{"formula": "NbV3Te8", "sg": "R-3m, No. 166", "case": "two-dimensional crystal, 2-layer", "xc": "r2SCAN+D3(BJ)", "calculated Eg [eV]": 0.00}
{"formula": "(1 1 0) YPdAuIn surface", "sg": "F-43m, No. 216", "case": "thickness t = 9.6 Å", "xc": "GGA-PBEsol", "electronic density of states near the Fermi level (within about 0.2 eV) [states/eV per atom]": 0.603}